When Ag3Ga (P-6m2) is calculated with r2SCAN, the mean Ag Bader volume is 17.5 Å3 and the mean Ga Bader volume is 15.7 Å3.
When TlAgUTe3 (Cmcm) is calculated with r2SCAN+rVV10, the mean Tl Bader volume is 30.8 Å3, the mean Ag Bader volume is 21.6 Å3, the mean U Bader volume is 22.5 Å3 and the mean Te Bader volume is 38.2 Å3.
When tetragonal CoPt12Zn3 (P4/mmm, No. 123) is calculated with r2SCAN, the mean Co Bader volume is 9.7 Å3, the mean Pt Bader volume is 16.4 Å3 and the mean Zn Bader volume is 9.7 Å3.
We ran r2SCAN+rVV10 on CsAg2LaBr6 (C2/m) and found that its mean Cs Bader volume is 41.2 Å3, its mean Ag Bader volume is 23.6 Å3, its mean La Bader volume is 21.4 Å3 and its mean Br Bader volume is 39.0 Å3.
When CuMnS2 (P-4m2) is calculated with r2SCAN, the mean Cu Bader volume is 13.2 Å3, the mean Mn Bader volume is 12.9 Å3 and the mean S Bader volume is 24.9 Å3.
When orthorhombic NbV6Mo5 (Cmmm, No. 65) is calculated with r2SCAN, the mean Nb Bader volume is 16.3 Å3, the mean V Bader volume is 11.1 Å3 and the mean Mo Bader volume is 18.2 Å3.
We ran r2SCAN on hexagonal Hf4AuC2As (P-6m2, No. 187) and found that its mean Hf Bader volume is 12.7 Å3, its mean Au Bader volume is 26.4 Å3, its mean C Bader volume is 14.6 Å3 and its mean As Bader volume is 22.3 Å3.
We ran r2SCAN on tetragonal Ti3CrRu4 (P4/mmm, No. 123) and found that its mean Ti Bader volume is 9.0 Å3, its mean Cr Bader volume is 10.2 Å3 and its mean Ru Bader volume is 19.0 Å3.
We ran r2SCAN on orthorhombic MoCrB (Pnma, No. 62) and found that its mean Mo Bader volume is 13.1 Å3, its mean Cr Bader volume is 9.4 Å3 and its mean B Bader volume is 9.5 Å3.
When monoclinic Zr3Ni4Al2 (C2/m, No. 12) is calculated with r2SCAN, the mean Zr Bader volume is 14.9 Å3, the mean Ni Bader volume is 19.3 Å3 and the mean Al Bader volume is 9.2 Å3.
When tetragonal LaPd4Bi4 (I4/m, No. 87) is calculated with r2SCAN+rVV10, the mean La Bader volume is 21.8 Å3, the mean Pd Bader volume is 21.1 Å3 and the mean Bi Bader volume is 29.4 Å3.
When monoclinic LaPdGa11 (C2/m, No. 12) is calculated with r2SCAN, the mean La Bader volume is 23.6 Å3, the mean Pd Bader volume is 18.8 Å3 and the mean Ga Bader volume is 17.9 Å3.
When cubic CuAuSi (F-43m, No. 216) is calculated with r2SCAN, the mean Cu Bader volume is 12.8 Å3, the mean Au Bader volume is 22.3 Å3 and the mean Si Bader volume is 12.2 Å3.
When rhombohedral Li4FeH6 (R-3c, No. 167) is calculated with r2SCAN, the mean Li Bader volume is 3.5 Å3, the mean Fe Bader volume is 11.8 Å3 and the mean H Bader volume is 9.8 Å3.
We ran r2SCAN on orthorhombic Y2OsB6 (Pbam, No. 55) and found that its mean Y Bader volume is 12.4 Å3, its mean Os Bader volume is 16.4 Å3 and its mean B Bader volume is 9.2 Å3.
When tetragonal Tl2SrCl4 (P4122, No. 91) is calculated with r2SCAN+rVV10, the mean Tl Bader volume is 32.1 Å3, the mean Sr Bader volume is 18.8 Å3 and the mean Cl Bader volume is 34.6 Å3.